Calculated properties

wurtzite MgO (P63mc), (10-10) surface, 5.7 Å film
functional: PBEsol
ionisation energy: 5.62 eV
experiment: MgO (Fm-3m): ionisation energy = 9.1 eV (UPS)